bismuth phosphate (BiPO₄) [Cmcm, no. 63], at a pressure of 6 GPa | GLLB-SC | theoretical E_g^dir: 6.780 eV